Computed values

formula; symmetry; system; theory; remark; result
RuAl2; I4/mmm; Mn substituting for Ru, 1 in 9; PBE; -; "lattice parameter a 3.143 Å; c lattice constant 8.461 Å; mean distance between the dopant and its 14 nearest neighbours 2.770 Å; atomic volume change ΔΩ/Ω0 -0.650 %"
ScInO₃(0001) slab; R3̄; 9.7 Å slab; LDA; -; ionization potential 6.7 eV
1T-hafnium diselenide; P3̄m1; -; PBE+D3(BJ); -; mean atomic volume 24 A^3/atom
MoNiSi(110) slab; F4̄3m; 9.9 Å slab; AM05; -; work function Φ 4.5 eV
α-silicon nitride; P31c; C_N (site 2 of 4), on 1 of 16 sublattice sites; revTPSS; doubtful: it includes the strain energy of another functional's geometry; energy of substitution 3.1 eV
iron mononitride (FeN); -; (110)-oriented slab, approx. thickness 9 Å, Ni instead of the outermost Fe; LDA; -; density of states N(E) averaged over approximately EF ± 0.2 eV 0.663 states/eV per atom
BiSb3S3Te3; -; Se substituting for Te (site 1 of 3) in a sheet, 1 in 6; HSE06@PBE; doubtful; conduction band minimum below the vacuum level 4.0 eV
CuBiOTe(100) slab; P4/nmm; 6.1 Å slab; r2SCAN; doubtful: it includes the strain energy of another functional's geometry; surface energy per unit area 0.4 J/m^2
MgCdO₂(110) slab; P4/mmm; 11.5 Å slab; HSE06@PBE; -; computed smallest valence-to-conduction band gap at the same k-point 3.334 eV
MgZnF₄; P4̄2₁m; -; r2SCANh; -; computed band-gap energy 6.6 eV
ThCr2Si2-type BaPd2As2; I4/mmm; (100) surface, 4.5 Å film; PBE; -; "average distance from each atom to its closest neighbor 2.622 Å; height difference between the highest and lowest nuclei in the film 2.380 Å; smallest interatomic separation 2.509 Å"
RuIr(001) slab; Pmmn; 9.5 Å slab; rev-vdW-DF2; -; work function Φ 5.1 eV
tungsten mononitride (WN); -; (101̄0)-oriented slab, approx. thickness 8 Å, Ga instead of the outermost W; PBE; -; work function Φ 5.8 eV
In3Al2As2Sb3; Imm2; (100) surface, 4.4 Å film; r2SCAN; -; ionization potential 5.0 eV
tungsten trisulfide (WS₃); P4/ncc; nanosheet, 3L; PBE+rVV10L; -; conduction band minimum below the vacuum level 4.8 eV
SnGeO4; P21/c; (010) surface, 4.7 Å film; PBE; -; "average distance from each atom to its closest neighbor 1.888 Å; height difference between the highest and lowest nuclei in the film 4.377 Å; smallest interatomic separation 1.828 Å"